DFT results

crystal & symmetry & system & theory & result \\
\hline
ZnGeO3 & Amm2 & - & r2SCAN meta-GGA & volume 14.3 Å³ per atom \\
Co$_{2}$VNbTi$_{8}$ & I4/mmm, No. 139 & +3% (001) biaxial strain, out-of-plane dimension fixed & DFT (PBEsol) & density of states within about 0.4 eV of the Fermi level 1.661 states/eV per atom; energy relative to the unstrained cell 25.16 meV/atom; mean in-plane stress, positive in tension 8.394 GPa \\